First-principles data

[r2SCAN+SOC] Al5N2P2As [R3m, #160]: mean atomic volume = 16.6 Å³ per atom
[PET-OMAD-S (machine-learned potential)] Ti2TaN3 [Amm2, #38]: mean atomic volume = 9.9 Å³ per atom
[LDA] Te4AsP3I4 [P3m1, #156]: m_h* (harmonic average over directions) = 0.358 m0, highest zone-center phonon frequency of the computed cell = 303.6 1/cm, alloy formation enthalpy from the P3m1 parent compounds TeAsI and TePI = 2.212 meV/atom
[rev-vdW-DF2] Cu2TaW [P-6m2, #187] (remark: doubtful: it includes the strain energy of another functional's geometry): ΔE_f = 0.36 eV per atom
[r2SCAN] Ag3NO3S [R3c, #161]: ΔE_f = -0.44 eV per atom
[r2SCAN0] Zn2Cd2MgTe5 [R3m, #160]: computed minimum direct energy gap = 2.830 eV
[GFN1-xTB (tight binding)] Mo3SSe5 [P3m1, #156] (remark: doubtful: it relaxed to a cell whose proportions differ from the given one's by over 8%): mean atomic volume = 19.9 Å³ per atom
[r2SCAN+SOC] GaHg2AgS4 [I-42m, #121], under biaxial strain of +1% in the (001) plane: computed minimum direct energy gap = 0.529 eV
[PBEsol] Mo2ZrSi6 [C222, #21] (remark: doubtful): ρ(300 K) = 72.7 micro-ohm cm
[HSE06+BSE] Y2BaO4 [Fd-3m, #227]: index of refraction at 589 nm (excitons included) = 2.030
[HSE06+D3] AgHS [Aem2, #39], under biaxial strain of +1.5% in the (100) plane: computed minimum direct energy gap = 3.647 eV, ΔE vs. the undeformed cell = 0.038 meV/atom, mean in-plane stress σ_∥ (positive = tensile) = 0.234 GPa
[LDA] Al3PdHf2 [R-3m, #166], constrained to the Hf2NiAl3 lattice: density of states N(E) averaged over approximately E_F ± 0.2 eV = 0.904 states/eV per atom
[DD-PBE0] CuCsSe [Cmcm, #63]: computed minimum direct energy gap = 3.455 eV
[HSE06] Al4MgSr [P6/mmm, #191], constrained to the SrMgGa4 lattice: computed electronic band gap = 0.00 eV
[r2SCAN] Ti2WB2 [P4/mbm]: density of states N(E) averaged over approximately E_F ± 0.2 eV = 0.429 states/eV per atom
[GW (G0W0 from r2SCAN)] CdMgO2 [R3m, #160], pressure: 2 GPa: computed electronic band gap = 2.26 eV
[r2SCAN] MgSbSe2I [C2/m, #12]: static k value = 22.8
[BEEF-vdW] Cs2SnBrCl3I2 [Fmm2], +2% biaxial strain in the (100) plane: computed minimum direct energy gap = 1.174 eV
[rigid-ion Morse (force field)] LN-type TiZnO3, (0001) in-plane biaxial strain of +3%, no out-of-plane cell relaxation: ΔE vs. the undeformed cell = 25.45 meV/atom, mean in-plane stress σ_∥ (positive = tensile) = 12.49 GPa
[optB88-vdW] Cu3AuN [Pm-3m]: computed electronic band gap = 0.00 eV
[r2SCAN] In4NAs3 [Amm2], on the lattice of In4NP3: computed electronic band gap = 0.00 eV
[r2SCAN] Ca3Al2GaSi2NbO14 [C2, #5]: mean electronic dielectric constant ε_∞ = 3.222, orientationally averaged refractive index in the long-wavelength limit = 1.795
[r2SCAN] Zr2RuGe [P21/m]: crystal density = 7.812 g/cm³, nearest-neighbor distance averaged over all atoms = 2.696 Å, unit-cell parameter a = 5.477 Å, b-axis lattice constant = 4.087 Å, unit-cell parameter c = 7.220 Å, β (conventional cell) = 110.5 degrees
[MACE-MPA-0 (machine-learned potential)] Cd2Ir [Fm-3m, #225]: Hill-averaged shear modulus G_H = 22.37 GPa, VRH-averaged elastic modulus E = 62.13 GPa, elastic stiffness constant C11 = 119.2 GPa, elastic stiffness constant C12 = 80.12 GPa, elastic stiffness constant C44 = 24.49 GPa, isotropic Poisson ratio (VRH) = 0.389
[EAM (force field)] AlAuTi [Immm, #71]: E − E(F-43m) = -340.8 meV/atom
[MACE-MPA-0 (machine-learned potential)] Mg4ZnS4Se [R3m]: Hill-averaged shear modulus G_H = 20.52 GPa, VRH-averaged elastic modulus E = 54.84 GPa, elastic stiffness constant C11 = 89.85 GPa, elastic stiffness constant C12 = 43.09 GPa, elastic stiffness constant C13 = 35.64 GPa, elastic stiffness constant C33 = 93.93 GPa
[PBEsol] Ir4TiSc3 [P4/mmm, #123]: mean atomic volume = 15.9 Å³ per atom
[r2SCAN] Mg3CdO4 [R3m, #160]: ΔE_f = -2.38 eV per atom
[PBEsol] TaNb2B6 [R-3m]: mean atomic volume = 9.1 Å³ per atom
[BEEF-vdW] Pt3NbS8 [P-3m1, #164] (remark: doubtful: it relaxed to a cell whose proportions differ from the given one's by over 8%; without LO-TO splitting): top zone-centre optical mode = 327 1/cm
[PBEsol] Sc2O2Te [P-3m1]: elastic stiffness constant C33 = 207.7 GPa, elastic stiffness constant C44 = 74.08 GPa, isotropic Poisson ratio (VRH) = 0.278, polycrystalline longitudinal sound velocity = 6.167 km s⁻¹, speed of sound (shear waves, polycrystal) = 3.419 km s⁻¹, elastic-constant Debye temperature T_D = 455.1 K
[B1WC] SiSSe [Ima2], +2% biaxial strain in the (010) plane, other dimensions held: computed minimum direct energy gap = 3.887 eV